Compound; Symmetry; Method; Remark; ΔE_mix vs. P312 ZrW₂Mo₃N₆ and P312 ZrW₂Cr₃N₆ [meV per atom]
ZrW2CrMo2N6; P312; MACE-MPA-0 (machine-learned potential); doubtful: the cell and its end members may not have kept one structure; 13.69